Compound, Symmetry, Functional, Remark, Net magnetic moment [μB/atom]
LuBiO4, Cmmm, r2SCAN+rVV10, -, 0.0
Sc2GeS4, "Ima2, orthorhombic", r2SCAN, -, 0.0
InMoAs22Te12Se24, "Pm, monoclinic", r2SCAN+rVV10, -, 0.0
CaMg2AsP, "P2_1/c, monoclinic", r2SCAN, -, 0.0
LaSc2O4, "Cmcm, orthorhombic", r2SCAN, -, 0.0
ZnGa4As4S, R3m, HSE06, -, 0.0
clinocervantite (SbO2), -, r2SCAN+rVV10, -, 0.0
ZrNiAs, Pnma, r2SCAN, -, 0.0
Mn3FeOs4, "Im-3m, cubic", r2SCAN, -, 1.6
NdNi2Si2, I4/mmm, r2SCAN, 4f moments left out, 0.0
Rb2Si4O9, "P6_3/m, hexagonal", r2SCAN+rVV10, -, 0.0
Rb2MgSiS4, "Fddd, orthorhombic", HSE06, -, 0.0